| Compound | Symmetry | Case | Theory | Remark | Result |
|---|---|---|---|---|---|
| a shorted capacitor of tetragonal (P4mm) BaTiO3 (001) between Pt(001) electrodes | - | 17 cation planes thick, ending in BaO, at -2% biaxial strain, fcc Pt strained to fit the film, abrupt single-domain model | RPBE on r²SCAN+rVV10 geometries | the same calculation in HSE06 missed its lab check | electron barrier (interface that the polarization points away from) 0.33 eV; electron barrier (interface that the polarization points toward) 0.74 eV; hole barrier (interface that the polarization points away from) 1.63 eV; hole barrier (interface that the polarization points toward) 1.22 eV |
| the gas-phase reaction Ti(SiH3)(NMe2)3 → Ti(NMe2)3 + SiH3 | - | - | CCSD(T)//PBE0-D3(BJ) | not checked against measurements | bond dissociation enthalpy at 298 K 257.5 kJ/mol |
| ordered Hf0.5Zr0.5O2 | Pc | pair made of hydrogen at an interstitial site and silicon substituting for hafnium, ordered alloy, ground-state structure in each charge state | HSE | not checked against measurements | lowest principal value of the elastic dipole (positive if it expands the crystal) (charge -1, Fermi level at the valence band top) 8.5 eV; middle principal value of the elastic dipole (positive if it expands the crystal) (charge -1, Fermi level at the valence band top) 9.3 eV; highest principal value of the elastic dipole (positive if it expands the crystal) (charge -1, Fermi level at the valence band top) 13.5 eV |
| tricarbonyl(2,3-dimethylbutadiene)ruthenium adsorbed on bare Co(0001) | - | coverage 0.68 per nm², intact | rev-vdW-DF2 | - | shortest bond from adsorbate Ru to surface Co 2.52 Å |